Q: What does DFT (r2SCAN) give for MoFe3B4 (Pm)?
A: The magnetic moment is 0.88 μB/atom.